First-principles data

At the r2SCAN+rVV10 level, Rb4Pd3Ni3S8 in C2, #5 shows a CBM effective mass of 1.03 m₀.
According to DFT (LDA), B2CS in R3m, #160 (P = 4.5 GPa) has a CBM effective mass of 0.36 m₀.
According to DFT (r2SCAN), ordered Sc0.8Ga0.2N in R-3m, #166 has a CBM effective mass of 0.34 m₀.
At the revPBE+D3(BJ) level, ordered Cs0.5K0.5Cl in Cmcm, #63 shows a CBM effective mass of 0.45 m₀.
At the r2SCAN+D3(BJ) level, Mg3H4O5 in P-3m1, #164 (-2% [1-100] uniaxial strain) shows a CBM effective mass of 0.46 m₀.
At the PBE+D3(BJ) level, CsRbPb2Br6 in P4/mmm, #123 shows a CBM effective mass of 0.23 m₀.
According to DFT-PBEsol, BaSnTi2O6 in Amm2, #38 has a CBM effective mass of 0.84 m₀.
At the DFT-PBEsol level, GaAl3N4 in P-43m (+3.6% shear strain between [001] and [110]) shows a CBM effective mass of 0.43 m₀.
According to DFT-PBE, Ge5Si9 in R3m, #160 (uniaxially strained by +1.5% along [0001], zero transverse strain) has a CBM effective mass of 0.27 m₀.
At the DFT-PBEsol level, TlBiBr4 in Cmmm, #65 shows a CBM effective mass of 0.37 m₀.
According to vdW-DF-cx, Na2Zn2CSe in P4mm, #99 (uniaxially strained by +2.4% along [001], zero transverse strain) has a CBM effective mass of 0.12 m₀.
At the PBE+D3(BJ) level, InGaSeTe in P3m1, #156 shows a CBM effective mass of 0.07 m₀.